First-principles data

Within r2SCAN, an In atom (bonded to 4 O; 3.06 Å from the defect) at an O vacancy (charge 0; the missing O was bonded to 3 In; nearest metals In at 1.8 Å, In at 2.3 Å, In at 2.3 Å, In at 3.1 Å and In at 3.6 Å) in amorphous oxide with a metal composition of In:Ga:Zn = 10:1:1 (remark: not checked against measurements; a learned potential made the glass; it may ionize in a larger cell; with the core hole its sign may differ) is found to have an initial-state chemical shift of the In 1s binding energy from its mean in the defect-free film of 0.53 eV and an initial-state chemical shift of the In 1s XPS binding energy from the same atom's defect-free value of -0.10 eV. Within r2SCAN, an In atom (bonded to 5 O; 3.27 Å from the defect) at interstitial H (charge -1; as H on metal; nearest metals Zn at 1.6 Å, In at 2.0 Å, Zn at 3.0 Å, Ga at 3.1 Å and Zn at 3.2 Å) in amorphous oxide with a metal composition of In:Ga:Zn = 5:1:6 (remark: not checked against measurements; a learned potential made the glass; usually not the lowest form at this charge; without the cell's charged background, about 0.2 eV higher per unit of positive charge; with the core hole its sign may differ) is found to have an initial-state chemical shift of the In 1s binding energy from its mean in the defect-free film of -0.16 eV and an initial-state chemical shift of the In 1s XPS binding energy from the same atom's defect-free value of -0.12 eV. An In atom (with a share of the trapped electrons; neighbours O at 2.22, 2.25, 2.25, 2.28 and 2.30 Å; nearest metal Ga at 2.92 Å; 1.92 Å from the defect) at an O vacancy (charge 0; the missing O was bonded to 1 In, 1 Ga and 2 Zn; nearest metals Ga at 1.5 Å, In at 1.9 Å, Zn at 2.2 Å, Zn at 2.5 Å and In at 3.5 Å) in amorphous phase of InGaZnO4 (270 K/ps quench) was studied in r2SCAN (remark: not checked against measurements; a learned potential made the glass; with the core hole its sign may differ), where its initial-state chemical shift of the In 1s binding energy from its mean in the defect-free film equals 0.29 eV and its initial-state chemical shift of the In 1s XPS binding energy from the same atom's defect-free value equals 0.42 eV. An In atom (neighbours O at 2.05, 2.11, 2.16 and 2.28 Å; H at 1.88 Å; nearest metal In at 3.10 Å; 1.88 Å from the defect) at an O vacancy holding one H (charge +1; as H on metal; the missing O was bonded to 4 In; nearest metals In at 2.2 Å, In at 2.2 Å, In at 2.4 Å, In at 2.6 Å and In at 3.6 Å) in In2O3 in the amorphous state was studied in r2SCAN (remark: not checked against measurements; a learned potential made the glass; includes a lasting rearrangement of the glass; without the cell's charged background, about 0.2 eV higher per unit of positive charge; with the core hole its sign may differ), where its initial-state chemical shift of the In 1s binding energy from its mean in the defect-free film equals 0.21 eV and its initial-state chemical shift of the In 1s XPS binding energy from the same atom's defect-free value equals 0.26 eV.